First-principles data

Within GGA-PBEsol, CoFe$_3$B$_4$ (Pm) is found to have a lattice constant a of 3.933 Å, a lattice constant b of 2.964 Å, a lattice constant c of 5.275 Å, a density of 7.283 g/cm³, a mean distance to the nearest neighbour of 1.951 Å and a β of the conventional cell of 90.39 °.
An ultrathin sheet of SnSiSSe$_3$ (isotropic in-plane strain of +1.2%) was studied in r²SCAN, where its energy relative to the unstrained cell equals 3.428 meV/atom and its mean in-plane stress, positive in tension equals 1.215 N/m.
Within GGA-PBEsol, rock-salt PbTe (uniaxial strain ∥ [001]: -1.2%) is found to have an energy relative to the unstrained cell of 2.041 meV/atom and a uniaxial stress, positive in tension of -1.645 GPa.
TlF (Fm-3m) was studied in GGA-PBEsol, where its lattice constant a equals 5.518 Å, its density equals 8.832 g/cm³ and its mean distance to the nearest neighbour equals 2.759 Å. When TlF (α) is measured, the density is 8.36 g/cm³.
TiBe$_3$ (R$\bar{3}$m) (uniaxial strain ∥ [11$\bar{2}$0]: +1.6%) was studied in GGA-PBEsol, where its computed band gap equals 0.0 eV.
Within LDA, Mo$_3$NbTaNi (Cmm2) (lattice fixed to that of TiTaNbMo$_3$) is found to have a density of states within about 0.2 eV of the Fermi level of 0.782 states/eV per atom.
MoWS$_3$Se (P3m1) (-3% biaxial strain parallel to (0001)) was studied in MACE-MPA-0+D3(BJ) (machine-learned potential), where its volume equals 18 Å³/atom.
Within RPBE, Cu$_2$La (P6/mmm) is found to have a computed band gap of 0.0 eV.
Within PBE+D3(BJ), LiAgAu2I8 (P-1) is found to have a volume of 32 Å³/atom.
CsCl-type AlDy was studied in PBEsol+U, where its net magnetic moment equals 2.3 μB/atom.
GeSc$_2$Te$_4$ (I$\bar{4}$m2) was studied in MACE-MPA-0 (machine-learned potential), where its volume equals 30 Å³/atom.
HgCd$_3$O$_4$ (P4/mmm) (lattice fixed to that of MnCd$_3$O$_4$) was studied in WC, where its density of states within about 0.4 eV of the Fermi level equals 0.090 states/eV per atom.
Within HSE06, Al$_2$AsSb (Pmn2$_1$) (uniaxial strain ∥ [010]: -4.5%, transverse dimensions constant) is found to have a computed band gap of 1.4 eV.
Within PBE+D3(BJ), Mo$_2$WNbSe$_8$ (Pmm2) (+1.6% biaxial strain parallel to (010)) is found to have a volume of 21 Å³/atom.
PtPd (Imm2) (lattice fixed to that of NiPt) was studied in GGA-PBEsol, where its computed band gap equals 0.0 eV.
Within PET-OMat-S (machine-learned potential), Co4NiSi10 (C2/m) is found to have a lowest optical phonon at the zone centre (negative if imaginary) of 120.7 cm⁻¹.
Within LDA, Sc2AlP3 (P-6m2) is found to have a density of states within about 0.2 eV of the Fermi level of 0.194 states/eV per atom.
Within vdW-DF, InLa$_3$ (P6$_3$/mmc) (under biaxial strain of -3.6% in the (10$\bar{1}$0) plane, other dimensions fixed) is found to have a density of states within about 0.2 eV of the Fermi level of 1.419 states/eV per atom, an energy relative to the unstrained cell of 23.75 meV/atom and a mean in-plane stress, positive in tension of -3.427 GPa.
Within GGA-PBE, Al2O3 (R-3) (-4.5% biaxial strain in the (0001) plane) is found to have a static dielectric constant of 8. Experimentally, unstrained Al2O3 (hexagonal, R-3c) has a static permittivity of 9.4.
Within r²SCAN, Y$_2$GeSiO$_7$ (Cm) (uniaxial strain ∥ [001]: +3%) is found to have a mean electron effective mass of 0.48 m_e.
Al$_2$SeS (Pmn2$_1$) was studied in GGA-PBE, where its computed smallest direct gap equals 1.776 eV.
NbWTe₄ (Pmn2₁) (biaxial ε_∥ = +2.4%, (100) plane) was studied in r²SCAN+rVV10, where its computed band gap equals 0.0 eV.
Within LDA, a sheet of Ge2MnS4 is found to have a net magnetic moment of 0.4 μB/atom.
Ga$_3$Mg (Pm$\bar{3}$m) was studied in GGA-PBEsol, where its volume equals 18 Å³/atom.